DFT results

compound & symmetry & system & method & result \\
\hline
montroydite (HgO) & - & +1.5% strain applied along the [100] axis & r²SCAN+D3(BJ) & distance from oxygen to the furthest atom in its first coordination sphere 2.066 Å; mean transverse normal strain -0.693 % \\
C6H4N2O4 & P21/c & at 4.5 GPa & HSE06+D3 & distance from oxygen to the furthest atom in its first coordination sphere 1.222 Å; volume strain ε$_V$ -15.90 % \\